DFT results

crystal & symmetry & theory & E_hull [meV/atom] & atomization energy per atom [eV/atom] & crystallographic density D_x [g/cm³] & SOC-corrected formation energy [eV/atom] \\
\hline
monoclinic Sn₂BaF₁₀ & C2/c & r²SCAN & 2 & 4.42 & 5.05 & -3.077 \\